DFT results

an isolated slab with 2 metal-atom layers built from bulk P21/c Hf₀.₅Zr₀.₅O₂ in the (1̄11) orientation (clean slab, Hf planes alternating with Zr planes, in-plane lattice optimized, areas referred to the as-cut slab) was studied in r2SCAN+rVV10 (remark: the same calculation in HSE06 missed its lab check; the k-mesh can miss a band edge), where its ionisation energy (from the bulk band edge, face with the higher vacuum level) equals 7.23 eV and its ionisation energy (from the bulk band edge, face with the lower vacuum level) equals 7.11 eV.
Within one-shot HSE06 on r2SCAN+rVV10 orbitals and geometries, a vacuum-separated ZrO₂ (001) slab containing 6 cation planes and constructed from the antipolar orthorhombic structure (space group Pbca) (indexed with a = 10.1 Å, b = 5.3 Å, c = 5.1 Å, coverage of 2 H₂O per 53 Å² on each surface) (remark: not checked against measurements; sensitive to the arrangement of H; the k-mesh can miss a band edge) is found to have an ionisation energy (mean of both faces) of 7.19 eV, an electron affinity (mean of both faces) of 1.52 eV and a theoretical band gap (counting any surface states) of 5.67 eV.
a free-standing (011) slab of polar orthorhombic (Pca21) HfO₂ with 8 cation layers (polar along c, unpassivated, lateral cell optimized, areas and face polarities as cut) was studied in r2SCAN+rVV10 (remark: not checked against measurements; the film left that phase as it relaxed, and what it became depends on the search; the k-mesh can miss a band edge), where its ionisation energy (polarization's positive face) equals 6.87 eV, its ionisation energy (polarization's negative face) equals 6.87 eV, its electron affinity (polarization's positive face) equals 2.17 eV, its electron affinity (polarization's negative face) equals 2.17 eV and its theoretical band gap (counting any surface states) equals 4.70 eV.